First-principles data

rock salt Al0.67Sc0.33N with P on 8.33% of the anion sites, stress-free, Al$_{32}$Sc$_{16}$P$_4$N$_{44}$ SQS supercell, one configuration; DFT (LDA) (remark: the same calculation in HSE06 missed its lab check); calculated E$_{gap}$ (counting any defect levels): 0.20 eV
amorphous InGaZnO$_4$ with a low mass density of 4.75 g cm⁻³, In atom (bonded to 5 O at 2.05 to 2.31 Å), melt-quench model no. 5, without defects; LAK on r2SCAN geometries (remark: such values missed their lab check, which had only other elements; a learned potential made the glass); ¹¹⁵In quadrupolar coupling constant C_Q: -261 MHz
AlCpI adsorbed on Al/Ir-terminated IrAl(110); rev-vdW-DF2; shortest Al–Ir bond length between adsorbate and surface: 2.52 angstrom; nearest-neighbor distance from adsorbate Al to surface Al: 2.56 angstrom; shortest C–Ir bond length between adsorbate and surface: 2.22 angstrom; shortest C–Al bond length between adsorbate and surface: 2.35 angstrom; longest C–C bond in the adsorbed species: 1.52 angstrom; intramolecular Al–C bond length of the adsorbed species: 2.17 angstrom
a free-standing (100) film of 5 cation layers cut from brookite (Pbca) TiO2, indexed on a 9.2 × 5.4 × 5.1 Å cell, bare; one-shot HSE06 on r2SCAN+rVV10 orbitals and geometries (remark: not checked against measurements); surface energy (mean of both faces): 1.01 J/m^2
a-SiO$_2$ with OH coverage of 4.1 nm⁻², Cl atom (in C2H6ClSi; bonded to Si; accepting an H bond from O) of the adsorbed product of the step O-H* + SiMe3Cl → O-SiMe2Cl* + CH4, surface coverage 0.69 nm⁻²; r2SCAN ΔSCF on r2SCAN+rVV10 geometries (remark: not checked against measurements; one small patch, and a learned potential made the glass; the surface is metastable, as it has a lower form; the product may have lower forms); Cl 2p3/2 CLS w.r.t. the Si-bound Cl site of gas-phase TMSCl: 0.34 eV; initial-state part of the Cl 2p3/2 shift (relative to Cl bonded to Si in gaseous SiMe3Cl): 1.14 eV; final-state (screening) part of the Cl 2p3/2 shift (relative to Cl bonded to Si in gaseous SiMe3Cl): -0.80 eV
clean tungsten (110) surface, MoOCl4 adsorbed on a full inhibitor layer of butanethiol (bound by BuSH → C4H9* + S* + ½ H2; 2.7 per nm²), surface cell area 1.48 nm²; r2SCAN+rVV10 (remark: not checked against measurements; the inhibitors move aside, over an unknown barrier); ΔE$_{ads}$ for the molecularly adsorbed state (negative = stable): -2.31 eV
Al3Sc (Pm-3m), Al on Sc's site paired with one Sc vacancy; DFT-PBEsol (remark: the same calculation in r2SCAN missed its lab check on diffusion in compounds); E$_m$: 3.29 eV; diffusion activation energy Q, E$_f$ + E$_m$, stoichiometric composition at 300 °C: 6.28 eV; migration barrier relative to the lowest metastable state along the path: 2.04 eV
Al_i in amorphous Ta$_2$O$_5$, q = +3, average of the lowest-energy sites of the cells; DFT-r2SCAN (remark: this method missed its lab check; a learned potential made the glass); d$_{NN}$ of Al: 1.76 angstrom